YbBi2 (space group Cmcm)
functional: r2SCAN+rVV10
single-crystal elastic constant C44: 20.9 GPa
single-crystal elastic constant C55: 35.5 GPa
single-crystal elastic constant C66: 20.2 GPa

K₂Ca(SO₄)₂·H₂O (space group P2₁/m)
functional: r²SCAN
single-crystal elastic constant C46: 0.2 GPa

La₃MoC₃ (space group Cmcm)
functional: r²SCAN
single-crystal elastic constant C11: 146 GPa
single-crystal elastic constant C12: 67.0 GPa
single-crystal elastic constant C13: 56.3 GPa
single-crystal elastic constant C22: 137 GPa
single-crystal elastic constant C23: 52.3 GPa
single-crystal elastic constant C33: 194 GPa

Fe10O11 (space group P-1)
functional: r2SCAN+U
single-crystal elastic constant C44: 73.6 GPa
single-crystal elastic constant C55: 76.8 GPa
single-crystal elastic constant C66: 65.4 GPa
single-crystal elastic constant C14: 12.3 GPa
single-crystal elastic constant C15: 2.9 GPa
single-crystal elastic constant C16: -10.1 GPa

La₂Ru₄IrB₄ (space group Fmmm)
functional: r²SCAN
single-crystal elastic constant C11: 324 GPa
single-crystal elastic constant C12: 136 GPa
single-crystal elastic constant C13: 94.1 GPa
single-crystal elastic constant C22: 286 GPa
single-crystal elastic constant C23: 146 GPa
single-crystal elastic constant C33: 320 GPa

CsHoCoSe₃ (space group Cmcm)
functional: r2SCAN+rVV10
single-crystal elastic constant C44: 10.4 GPa
single-crystal elastic constant C55: 22.4 GPa
single-crystal elastic constant C66: 18.4 GPa

AgPtSbS₃ (space group P2₁2₁2₁)
functional: r²SCAN
single-crystal elastic constant C11: 24.5 GPa
single-crystal elastic constant C12: 23.5 GPa
single-crystal elastic constant C13: 22.2 GPa
single-crystal elastic constant C22: 87.3 GPa
single-crystal elastic constant C23: 31.2 GPa
single-crystal elastic constant C33: 53.3 GPa

MnPdRuO₆ (space group C2/c)
functional: r2SCAN+U
single-crystal elastic constant C46: -16.4 GPa

YScAu₆ (space group Pmm2)
functional: r²SCAN
single-crystal elastic constant C11: 184 GPa
single-crystal elastic constant C12: 96.0 GPa
single-crystal elastic constant C13: 92.9 GPa
single-crystal elastic constant C22: 136 GPa
single-crystal elastic constant C23: 109 GPa
single-crystal elastic constant C33: 200 GPa

MnNbO₄ (space group C2/m)
functional: r2SCAN+U
single-crystal elastic constant C44: 35.3 GPa
single-crystal elastic constant C55: 39.9 GPa
single-crystal elastic constant C66: 45.8 GPa
single-crystal elastic constant C15: -4.3 GPa
single-crystal elastic constant C25: -11.8 GPa
single-crystal elastic constant C35: 9.5 GPa

Y3AgGa (space group Cmcm)
functional: r²SCAN
single-crystal elastic constant C11: 105 GPa
single-crystal elastic constant C12: 50.8 GPa
single-crystal elastic constant C13: 37.8 GPa
single-crystal elastic constant C22: 77.6 GPa
single-crystal elastic constant C23: 44.8 GPa
single-crystal elastic constant C33: 105 GPa

Sr₂HoCu₂GaO₇ (space group Ima2)
functional: r²SCAN
single-crystal elastic constant C11: 182 GPa
single-crystal elastic constant C12: 70.7 GPa
single-crystal elastic constant C13: 65.9 GPa
single-crystal elastic constant C22: 239 GPa
single-crystal elastic constant C23: 87.0 GPa
single-crystal elastic constant C33: 267 GPa

Nb2PtS6 (space group C2/m)
functional: r2SCAN+rVV10
single-crystal elastic constant C11: 43.9 GPa
single-crystal elastic constant C12: 12.5 GPa
single-crystal elastic constant C13: 20.5 GPa
single-crystal elastic constant C22: 191 GPa
single-crystal elastic constant C23: 34.2 GPa
single-crystal elastic constant C33: 187 GPa

PSeS3 (space group P21/c)
functional: r2SCAN+rVV10
single-crystal elastic constant C11: 17.7 GPa
single-crystal elastic constant C12: 10.1 GPa
single-crystal elastic constant C13: 10.3 GPa
single-crystal elastic constant C22: 23.9 GPa
single-crystal elastic constant C23: 13.3 GPa
single-crystal elastic constant C33: 23.4 GPa

Ba₃Zn₂As₄ (space group C2/m)
functional: r2SCAN+rVV10
single-crystal elastic constant C11: 94.9 GPa
single-crystal elastic constant C12: 27.2 GPa
single-crystal elastic constant C13: 21.0 GPa
single-crystal elastic constant C22: 77.4 GPa
single-crystal elastic constant C23: 37.1 GPa
single-crystal elastic constant C33: 81.5 GPa

LaY₂Ru (space group Cmcm)
functional: r²SCAN
single-crystal elastic constant C44: 10.4 GPa
single-crystal elastic constant C55: 20.9 GPa
single-crystal elastic constant C66: 22.6 GPa